Formula; Symmetry; Method; Volume [Å³/atom]
intermetallic Pd5Pb3; #15; r2SCAN meta-GGA; 19.0
intermetallic Ni2CuZn6; #164; r2SCAN meta-GGA; 12.5
CCr2Hf2Si2; #12; r2SCAN meta-GGA; 14.0
Li10ZnP4S16; P1; r2SCAN meta-GGA; 19.9